Computed values

DFT-r2SCAN predicts that the 98 O atoms in amorphous indium gallium zinc oxide with an atomic ratio of In:Ga:Zn = 3:1:1 (no defects, quench #6) (remark: not checked against measurements; a learned potential made the glass) has an initial-state O 1s BE shift vs. the overall O mean, averaged over the 14 atoms with 2 In and 1 Ga nearest neighbors of 0.01 eV, a mean initial-state ΔE_B(O 1s) of the 7 atoms bonded to 2 In, 1 Ga and 1 Zn (vs. mean of all O) of 0.24 eV, an initial-state O 1s BE shift vs. the overall O mean, averaged over the 3 atoms with 2 In and 1 Zn nearest neighbors of -0.49 eV, an initial-state O 1s BE shift vs. the overall O mean, averaged over the 6 atoms with 2 In and 2 Zn nearest neighbors of -0.12 eV, a mean initial-state O 1s BE shift of the 9 atoms with 3 In nearest neighbors (vs. the overall O mean) of -0.25 eV and an initial-state O 1s BE shift vs. the overall O mean, averaged over the 10 atoms with 3 In and 1 Ga nearest neighbors of 0.24 eV.